DFT results

Calculations on amorphous ZrO2 with an In3Ni metal gate with r²SCAN (remark: a learned potential made the glass) yield a work function of the parted electrode of 4.031 eV and a unrelaxed work of separation of 0.475 J/m².

Calculations on amorphous Al2O3 with a crystalline PdTi metal gate, with 2 O/nm² at the interface with r²SCAN (remark: a learned potential made the glass) yield a work function of the parted electrode of 4.238 eV and a unrelaxed work of separation of 3.506 J/m².